Computed values

PET-OMat-S (machine-learned potential) predicts that the (100) surface of Hf3NiGe2 (Pnma) (5.3 Å film) has an E_surf of 1.70 J/m2. DFT-r2SCAN predicts that ScHf3C2S2 (11-20) (P3m1) (8.4 Å film) has an E_surf of 2.37 J/m2. WC predicts that Ba6Pt2Au (10-10) (P-31m) (13.7 Å film) (remark: doubtful: it includes the strain energy of another functional's geometry) has an E_surf of 0.74 J/m2. DFT-r2SCAN gives the (010) surface of Sc3Ga2N5 (Immm) (8.9 Å film) an E_surf of 1.09 J/m2. PET-OMAD-S (machine-learned potential) predicts that Sc2CuS (110) (Cmcm) (10.5 Å film) has an E_surf of 1.42 J/m2. DFT-HSE06 gives diindium selenide (001) (C2/m) (12.2 Å film) (remark: doubtful: it includes the strain energy of another functional's geometry) an E_surf of 0.20 J/m2. BEEF-vdW gives Mg4PdZn2 (0001) (R-3m) (7.2 Å film) (remark: doubtful: it includes the strain energy of another functional's geometry) an E_surf of 0.77 J/m2. DFT-PBEsol predicts that Zn3Se2Te (100) (I-4m2) (4.1 Å film) has an E_surf of 0.31 J/m2. DFT-PBEsol predicts that the (11-20) surface of NiAgCu3 (R3m) (7.8 Å film) has an E_surf of 1.64 J/m2. DFT-PBEsol gives the (010) surface of YSc2CuAl3Ge2 (Amm2) (17.7 Å film) an E_surf of 1.33 J/m2. PET-OMat-S (machine-learned potential) gives the (100) surface of FeCo3Ni2 (C2/m) (10.4 Å film) an E_surf of 2.47 J/m2. MACE-MPA-0 (machine-learned potential) predicts that BaAuSn (11-20) (P6_3/mmc) (7.0 Å film) has an E_surf of 0.56 J/m2.